{"formula": "monoclinic CaMg2Mn2(CN2)5", "sg": "C2/m", "xc": "r²SCAN+rVV10", "theoretical bandgap energy [eV]": 2.44}
{"formula": "monoclinic Zn7AuTa16O48", "sg": "C2/m", "xc": "r²SCANh", "theoretical bandgap energy [eV]": 1.94}
{"formula": "trigonal CuTcO4", "sg": "P3_121", "xc": "HSE06", "theoretical bandgap energy [eV]": 2.04}
{"formula": "trigonal K2Pb2Si2O7", "sg": "P-3m1", "xc": "HSE06", "theoretical bandgap energy [eV]": 4.27}
{"formula": "orthorhombic BaAl2Se4", "sg": "Cccm", "xc": "r²SCAN+rVV10", "theoretical bandgap energy [eV]": 3.49}
{"formula": "triclinic Fe2NiRhAs8", "sg": "P-1", "xc": "r2SCAN", "theoretical bandgap energy [eV]": 0.00}
{"formula": "rhombohedral Ca3LaAsTe2Se", "sg": "R3m", "xc": "G0W0 with spin-orbit coupling", "theoretical bandgap energy [eV]": 1.95}
{"formula": "trigonal Ni10Pt6SiTe31", "sg": "P3m1", "xc": "r2SCAN", "theoretical bandgap energy [eV]": 0.00}